Simulation summary

Q: What does a mean-field microkinetic model on rev-vdW-DF2 (worse than guessing on published processes) give for three-step thermal ALD of Ir on the Ir(111) surface with sequential IrCl(CO)3, O2 and NH3 exposures (doses: 10 Pa for 2 s then 100 Pa for 10 s then 100 Pa for 10 s, with 5 s purges) (remark: this model missed its lab check; the model has no sink for the precursor's carbon, so any that stays limits growth; no sign that the precursor is stable; the film may be impure; by-products leave only because the model's crowding weakens their binding)?
A: The ALD window upper limit (scan range 50–400 °C) is 225 °C.